Computed values

| Compound | Space group | Method | CIE 1976 lightness | CIE a* | CIELAB b* | C*_ab |
|---|---|---|---|---|---|---|
| ScZrPd2 | P4/mmm | r2SCAN | 77 | 8 | 28 | 29 |
| MgZrPt4Zn2 | P4/mmm | r2SCAN | 76 | 0.00 | 1 | 1 |